Compound  Space group  Theory  Bulk modulus [GPa]
FeGa  P6/mmm  MACE-MPA-0 (machine-learned potential)  128
TaNbGe2Si2  C2/m, No. 12  PBEsol  173
BaCo2SbAs  I4mm, No. 107  HSE06  74
Sr2SbSnAs  P21/m, No. 11  PBEsol  32
Co2Ir2Sb4TeSe3  P1, No. 1  PBEsol  131
NbFePtPd  I-4m2, No. 119  PET-OMat-S (machine-learned potential)  184
Al2S2IBr  Cm  rVV10  18
TiNi4  I4/m, No. 87  MACE-MPA-0 (machine-learned potential)  170
La2PtCu  Amm2  PBEsol  72
Ta5W4  P-3m1  PET-MAD-S 1.6 (machine-learned potential)  179
Mo3WN8  P-6m2, No. 187  PBEsol  360
Al2SnSi3O11  P1, No. 1  SevenNet-0+D3(BJ) (machine-learned potential)  57
InGa5P3Sb3  P3m1  PBEsol  60
VZnAl2  I-4m2, No. 119  PBEsol  126
MoNb2AlC2  P3m1, No. 156  PET-OMat-S (machine-learned potential)  195
MgAg2SiS4  I-42m, No. 121  PET-OMAD-S (machine-learned potential)  64
V2WIn  P4/mmm  PBEsol  173
Al3As2Bi  Imm2, No. 44  N12  62
HgGaAlTeS2Se  P1, No. 1  PBEsol  38
Sr3ZnCuO5  Imm2, No. 44  MACE-MPA-0 (machine-learned potential)  99
LiBeBi  P63mc  PBEsol  51
LuPd2Ag  P4/mmm, No. 123  PET-OMat-S (machine-learned potential)  117
Zr4NiCu  P4/mmm, No. 123  PBEsol  124
Ba2YLuO5  P1, No. 1  PBEsol  94
Au2CdSiS4  Pmn21, No. 31  PBEsol  38
LiZrIrSn  F-43m, No. 216  AM05  152
AgBiF4  P4/mmm, No. 123  SevenNet-l3i5 (machine-learned potential)  67
NiAuIn4  P4/mmm, No. 123  PET-OMAD-S (machine-learned potential)  78
Sr2SnGaSi  Pm, No. 6  PET-MAD-S 1.6 (machine-learned potential)  42
GaTaO4  Cmmm, No. 65  r2SCAN  221
AgBaAs  P-6m2, No. 187  PBEsol  53
PtSeSO8  Cm, No. 8  MACE-MPA-0+D3(BJ) (machine-learned potential)  16